Compound & Symmetry & System & Theory & Energy relative to competing phases after complete removal of potassium [meV atom⁻¹] \\
\hline
potassium tetrafluoromanganate(III) & C2/c & element: K & r²SCAN & 58 \\